Calculations on Co2FeNi2Ru3 [Fmm2] with hybrid DFT (HSE06) yield a net spin moment of 1.62 Bohr magnetons per atom. Calculations on HgMg2Se3 [Cc] with DFT (LDA) yield an electron effective mass m* of 0.11 m₀. With r2SCAN+D3(BJ), we obtain for a nanosheet of ClH2La a VBM depth below vacuum of 6.47 eV. Calculations on a neutral W-site vacancy (VW) (next to 2 Nb and 6 W) in Mo2NbW5 [C2/m] (24-atom cell) with DFT (r2SCAN) yield a density of states N(E) averaged over approximately EF ± 0.4 eV of 0.559 states/eV per atom. With vdW-DF2, we obtain for Li3MgO [R-3m] a density of states N(E) averaged over approximately EF ± 0.4 eV of 0.412 states/eV per atom. Calculations on a neutral Ga vacancy (12-fold site) in DyCoGa5 [P4/mmm] (28-atom cell) with DFT-PBEsol yield a mean outward NN displacement Δr around the defect of -0.028 Å and a maximum change in position of a host atom of 0.051 Å. Calculations on Ag6Ba2In [P-3m1] with hybrid DFT (HSE06) (remark: doubtful) yield an elastic stiffness coefficient c33 of 57.99 GPa. Calculations on a neutral P-on-Al antisite defect (PAl) (next to 4 P) in Al5GaP3Sb3 [Pmm2] (24-atom cell, from the pure elements) with rev-vdW-DF2 (remark: doubtful: it includes the strain energy of another functional's geometry) yield a ΔEf of 2.81 eV.